{"formula": "KCuTiS3", "sg": "Cmcm", "xc": "DFT-r2SCAN", "volume [Å³ per atom]": 20}
{"formula": "MoIrPt2", "sg": "C2/m", "case": "(001) facet, slab: large", "xc": "RPBE", "adsorption energy of H2O by RPBE [eV]": -0.15, "adsorption energy of NH3 by RPBE [eV]": -0.70, "adsorption energy of H2O less that of NH3 by RPBE [eV]": 0.55}
{"formula": "CaAlSiBO6", "sg": "C2", "case": "(110) facet", "xc": "DFT-r2SCAN", "surface energy [J/m²]": 1.1}
{"formula": "CaCdW2O8", "sg": "C2/m", "xc": "PBE0", "volume [Å³ per atom]": 17}
{"formula": "Ba4W3O12", "sg": "R-3m", "xc": "DFT-r2SCAN", "net moment [μB per atom]": 0.0}
{"formula": "LaYI3Br3", "sg": "R3", "xc": "r²SCAN+U ΔSCF, scaled to measurement", "estimated energy of Ce³⁺'s lowest 4f-5d absorption [eV]": 3.31}
{"formula": "HfZr3Fe6Al2", "sg": "P3m1", "xc": "DFT-r2SCAN", "energy of formation [eV per atom]": -0.3}
{"formula": "MgSi5P2", "sg": "P-4m2", "xc": "DFT-r2SCAN", "bulk modulus [GPa]": 87}
{"formula": "LiBiIn4Al4F30", "sg": "P-1", "xc": "r²SCAN+rVV10", "shear modulus [GPa]": 37, "Young's modulus [GPa]": 83}
{"formula": "InGaF4", "sg": "Pnma", "xc": "DD-r²SCANH with spin-orbit coupling", "theoretical band gap [eV]": 3.9}
{"formula": "ZnMnN2", "sg": "P3m1", "xc": "a learned potential, on a structure that the potential relaxed and DFT didn't", "volume by a learned potential, on a structure that it relaxed and DFT didn't [Å³ per atom]": 9.97, "formation energy by a learned potential, on a structure that it relaxed and DFT didn't [eV per atom]": -0.101, "energy above rivals by a learned potential, on a structure that it relaxed and DFT didn't [meV per atom]": 88}
{"formula": "SrZrVGeO", "sg": "P4/nmm", "case": "(103) facet", "xc": "DFT-r2SCAN", "remark": "perhaps lowered by a distortion", "surface energy [J/m²]": 1.7}